First-principles data

Ca2P2Se6 (space group R-3) by HSE06+D3 (remark: with a line 94% as strong at 464 cm⁻¹) => HSE06 frequency of the most intense IR mode 197 cm^-1
CuCdAlTe3 (space group C2221) by DFT-HSE06 (remark: with a line 90% as strong at 324 cm⁻¹) => HSE06 frequency of the most intense IR mode 288 cm^-1
Mg4MnTe4Se (space group I-4) by DFT-HSE06 (remark: with a line 97% as strong at 233 cm⁻¹) => HSE06 frequency of the most intense IR mode 258 cm^-1
Sr2MnSi2O7 (space group P-421m) by DFT-HSE06 (remark: with a line 82% as strong at 1002 cm⁻¹) => HSE06 frequency of the most intense IR mode 909 cm^-1
Li2BaSnTe4 (space group I-42m) by DFT-HSE06 (remark: with a line 87% as strong at 280 cm⁻¹) => HSE06 frequency of the most intense IR mode 268 cm^-1
NiGeTeO6 (space group P312) by DFT-HSE06 => HSE06 frequency of the most intense IR mode 562 cm^-1, maximum IR mode intensity calculated with HSE06 1975 km/mol per formula unit, HSE06 total integrated infrared absorption intensity per unit volume 60.71 km/mol per Å³, relative contribution of the most intense peak to the total infrared intensity at the HSE06 level 34 %, highest zone-centre vibrational wavenumber from HSE06, excluding the LO shift 735 cm^-1
Sr2Bi2O2S3 (space group C2/m) by DFT-HSE06 (remark: with a line 88% as strong at 542 cm⁻¹) => HSE06 frequency of the most intense IR mode 55 cm^-1
Cr2UO6 (space group P-31m) by DFT-HSE06 (remark: with a line 84% as strong at 474 cm⁻¹) => HSE06 frequency of the most intense IR mode 454 cm^-1